Computed values

MgAl$_2$O$_4$ spinel (No. 227) was studied in r2SCAN+rVV10, where its density ρ equals 3.60 g cm⁻³, its energy relative to competing phases equals -33 meV per atom and its E$_{coh}$ equals 6.26 eV atom⁻¹. Experimentally, it has a density of 3.58 g/cm³ (spinel, transparent ceramic) and a cohesive energy of 6.101 eV per atom. Al2 Co1 Cu1 Pt4 (No. 139) was studied in r2SCAN meta-GGA, where its enthalpy of formation equals -0.69 eV atom⁻¹. Within r2SCAN+rVV10, the (0001) facet of I2 Pb2 Te1 (No. 164) is found to have an ionization energy of 6.13 eV. WSe$_2$ (dopant: Nb, doping density: 10^19.8/cm³, growth: 1100 °C at anion share 0.76) was studied in VASP (PBEsol with hybrid band edges), where its log10 p (cm^-3) equals 19.00, its decimal logarithm of the solubility in atoms per cubic centimetre equals 20.83 and its solute supersaturation Δμ equals -0.692 eV. The (001) facet of Bi1 Ir1 Sc1 (No. 107) was studied in r2SCAN+rVV10, where its surface formation energy equals 0.29 J/m^2. Within r2SCAN meta-GGA, B in Si(001) at +2.5% strain under As at Δμ = −0.37 eV is found to have a chemical potential Δμ at clearing of -0.907 eV, a surface stress (mean) of 1.99 N/m, a chemical-potential margin to the nearest phase boundary of 0.49 eV and a segregation energy (E$_{segr}$) of -0.163 eV. H2 La1 (No. 164) was studied in r2SCAN+rVV10, where its density ρ equals 4.92 g cm⁻³, its energy relative to competing phases equals 350 meV per atom, its E$_{coh}$ equals 3.37 eV atom⁻¹ and its DOS(E$_F$) equals 0.39 per eV per atom. In the lab, H2 La1 (Fm-3m) shows a density of 5120 kg/m³. Within the study of doping limits (r2SCAN+rVV10, against HSE06's band edges), Be1 Te1 (No. 186) is found to have a Fermi-level limit for hole doping, measured upward from the top of the valence band of -1.07 eV and an n-type doping limit below the conduction band minimum of 0.89 eV.